Simulation summary

Within DFT-r2SCAN, the 18 O atoms (those within 4 Å of the defect) at an O vacancy holding two H (charge 0; as two H on metals; the missing O was bonded to 2 In and 1 Zn; nearest metals In at 2.0 Å, In at 2.1 Å, Zn at 2.2 Å, Ga at 2.9 Å and Zn at 3.3 Å) in amorphous InGaZnO4 (cooled at 3 K/ps) (remark: not checked against measurements; a learned potential made the glass) is found to have an average initial-state O 1s core-level binding energy shift relative to the same atoms in the defect-free structure of -0.02 eV.